At the r2SCAN meta-GGA level, Ni₂HfGe(110) surface (Fm3̄m) (ISPIN = 1) shows a workfunction of 4.00 eV.